chalcopyrite magnesium germanium diarsenide, Ag at the Mg position, sublattice concentration 1/10 | PBEsol | calculated widest gap near the Fermi level 0.475 eV | calculated gap between filled and empty levels 0.000 eV
germanium(II) sulfide (GeS) [P2₁/m, #11], Pb at the Ge position, 12.5% Pb doping | HSE06 | calculated widest gap near the Fermi level 1.026 eV | calculated gap between filled and empty levels 1.026 eV [measured: undoped GeS (orthorhombic): band gap 1.6 eV (indirect)]
ZrSn₃S₇Se [P3m1, #156], neutral native S interstitial, 36-atom host supercell | r2SCAN+D3(BJ) | calculated widest gap near the Fermi level 0.396 eV | calculated gap between filled and empty levels 0.396 eV
ferroelectric lithium metatantalate, Ga at the Ta position, 12.5% Ga doping | GW (G0W0@r2SCAN) | calculated widest gap near the Fermi level 3.236 eV | calculated gap between filled and empty levels 1.660 eV [measured: undoped LiTaO3 (R3c): band gap 4.7 eV]
SnGe2SiSe8 [P2], Ga substituting for Ge (site 2 of 2), 1 in 8 | HSE06 (remark: doubtful: the k-mesh, or the interpolation on it, may be too coarse) | calculated widest gap near the Fermi level 2.241 eV
NaPbIrH6 [F-43m], Pt substituting for Ir, 1 in 4 | r²SCAN (remark: doubtful) | calculated widest gap near the Fermi level 2.048 eV
CsK₂RhO₂ [I4/mmm, #139] | HISS | calculated widest gap near the Fermi level 2.942 eV | calculated gap between filled and empty levels 2.942 eV | largest spin moment on one atom 1.311 μB
elemental sulfur (S) [P3₂21, #154], substitutional Cd (site 1 of 2), 3.7% Cd doping | HSE06+D3(BJ) (remark: doubtful: the cell isn't fully relaxed) | calculated widest gap near the Fermi level 2.445 eV | calculated gap between filled and empty levels 2.445 eV [measured: undoped S (Fddd): band gap 2.6 eV (300 K)]